Hf2BSe (R-3m, no. 166) by DFT (r2SCAN) => position of the reflectivity dip 480 nm, R_min at the reflectivity dip 34 %
CaY2Se3 (P-3m1, no. 164) by DFT (r2SCAN) => position of the reflectivity dip 430 nm, R_min at the reflectivity dip 6 %
Li2AuBi (F-43m, no. 216) by DFT (r2SCAN) => position of the reflectivity dip 560 nm, R_min at the reflectivity dip 38 %
CaScNi2Si4 (Amm2, no. 38) by DFT (r2SCAN) => position of the reflectivity dip 720 nm, R_min at the reflectivity dip 38 %